Computed values

When a Si vacancy (VSi) in moly disilicide (I4/mmm) is calculated with RPBE + transition-state theory with r2SCAN vibrations (remark: the same calculation in r2SCAN missed its lab check on diffusion in compounds), the base-10 logarithm of the c-axis defect diffusivity in cm²/s at 300 °C is -11.3.